Simulation summary

With r²SCAN+D3(BJ), we obtain for an isolated sheet of HfZr2TiS8 (Pm) (1-layer slab) an electron band mass of 0.62 m₀. Calculations on Os2SiGe (P21) with hybrid DFT (HSE06) (remark: doubtful) yield an electron band mass of 1.33 m₀. Calculations on Ag2C2N2TeS (Pmn21) with DFT (PBEsol) yield an electron band mass of 0.50 m₀. Calculations on LaLuO2Bi2S4 (Imma) with r²SCAN+D3(BJ) yield an electron band mass of 0.18 m₀. With WC, we obtain for Cs2NaLi2Br5 (C2/m) an electron band mass of 0.34 m₀. With optB88-vdW, we obtain for ZrPt2Se5Te (Cm) (remark: doubtful) an electron band mass of 0.58 m₀. With DFT (PBEsol), we obtain for BaAgCuS2 (Cmme) (remark: doubtful) an electron band mass of 0.49 m₀. Calculations on NaSe (P63/mmc) with PBEsol+D3 yield an electron band mass of 0.22 m₀.